DFT results

We ran rev-vdW-DF2//r²SCAN+rVV10 on NMe3 adsorbed on dried amorphous SiO2, with strained, exposed Si and 1.4 free OH per nm² (coverage 0.69 per nm², intact) (remark: the same calculation in r2SCAN+rVV10 missed its lab check; one small patch, and a learned potential made the glass; the surface is metastable, as it has a lower form) and found that its binding energy to the surface (negative if bound) is -1.70 eV. When SiH3 adsorbed on bare α-Al2O3(0001) (coverage 0.73 per nm², intact) is calculated with rev-vdW-DF2//r²SCAN+rVV10 (remark: not checked against measurements; at best metastable, as a reacted form is lower in r2SCAN+rVV10), the binding energy to the surface (negative if bound) is -0.96 eV. When AlHMe2 adsorbed on Si(100)-(2×1), with one H on each dimer atom (coverage 0.85 per nm², intact) is calculated with HSE06-D3//r²SCAN+rVV10 (remark: not checked against measurements; counts from the monomer, though the vapour can be largely dimers; at best metastable, as a reacted form is lower in r2SCAN+rVV10), the binding energy to the surface (negative if bound) is -0.91 eV. When Mo(CH2CHCH2)Cp(CO)2 adsorbed on Mo(110) precovered with 4.6 O per nm² (1.75 nm² cell) is calculated with r²SCAN+rVV10//rev-vdW-DF2 (remark: the same calculation in rev-vdW-DF2 missed its lab check on clean surfaces), the ΔE_ads (negative for stable adsorption) is -5.28 eV. When CH3CH2SH on clean Cu(111) (adsorbed as the whole molecule, 1.14 per square nanometre) is calculated with RPA@PBEsol//r²SCAN+rVV10 (remark: this method missed its lab check), the binding energy to the surface (negative if bound) is -0.57 eV. We ran RPA+rSE@PBEsol//r²SCAN+rVV10 on H2S adsorbed on amorphous Si3N4 (F: 4.3 nm⁻², NH: 4.3 nm⁻²) (adsorbed as the whole molecule, 0.86 per square nanometre) (remark: not checked against measurements; one small patch, and a learned potential made the glass; the surface is metastable, as it has a lower form) and found that its binding energy to the surface (negative if bound) is -0.38 eV. When Co(acac)3 adsorbed on Co/Si-terminated CoSi(100) precovered with 15.4 Si per nm² (1.56 nm² cell, acac: acetylacetonate) is calculated with rev-vdW-DF2 (remark: this method missed its lab check on clean surfaces; the surface itself rearranges; the layer is metastable), the ΔE_ads (negative for stable adsorption) is -1.04 eV and the change in adsorbate binding energy from the clean surface (positive = weakened, negative = strengthened) is 1.12 eV. We ran rev-vdW-DF2 on RuCp2 adsorbed on Ru(0001) precovered with 5.0 O per nm² (A = 1.59 nm²) (remark: this method missed its lab check on clean surfaces) and found that its ΔE_ads (negative for stable adsorption) is -1.03 eV and its change in adsorbate binding energy from the clean surface (positive = weakened, negative = strengthened) is 0.11 eV. When GaEt3 adsorbed on hydroxylated monoclinic HfO2(-111), with 2.3 terminal OH and 2.3 bridging OH per nm² (coverage 0.76 per nm², intact) is calculated with RPBE-D3//r²SCAN+rVV10 (remark: not checked against measurements), the binding energy to the surface (negative if bound) is -1.27 eV. We ran RPBE-D3//r²SCAN+rVV10 on adsorption of CF2 on fluorinated anatase TiO2(101) bearing 5.2 terminal and 5.2 bridging F per nm² (adsorbed as the whole molecule, 0.86 per square nanometre) (remark: not checked against measurements; at best metastable, as a reacted form is lower in r2SCAN+rVV10) and found that its binding energy to the surface (negative if bound) is 0.01 eV. When the SiH2I2 adsorption complex on OH-covered amorphous InGaZnO4, with 6.9 OH groups/nm² (adsorbed as the whole molecule, 0.86 per square nanometre) is calculated with ωB97M-V//r²SCAN+rVV10 (remark: not checked against measurements; one small patch, and a learned potential made the glass; the surface is metastable, as it has a lower form; at best metastable, as a reacted form is lower in r2SCAN+rVV10), the binding energy to the surface (negative if bound) is -0.91 eV. We ran vdW-DF2 on EtOH adsorbed on TiN(111), with a full layer of O in the places of the next N, and H on one O in three (adsorbed as the whole molecule, 1.08 per square nanometre) (remark: not checked against measurements; an idealized termination) and found that its binding energy to the surface (negative if bound) is -0.67 eV. When H2 adsorbed on Si0.5Ge0.5(100) terminated by OH at every dimer Si and H at every dimer Ge, on alternating sides of the row (adsorbed as the whole molecule, 0.82 per square nanometre) is calculated with HSE06-D3//r²SCAN+rVV10 (remark: not checked against measurements; one random arrangement of the alloy), the binding energy to the surface (negative if bound) is -0.10 eV. We ran rev-vdW-DF2//r²SCAN+rVV10 on NH3 adsorbed on GaN(0001), with H on three in four of the top Ga atoms (adsorbed as the whole molecule, 0.95 per square nanometre) (remark: not checked against measurements; the slab has an unscreened polarization field) and found that its binding energy to the surface (negative if bound) is -1.78 eV.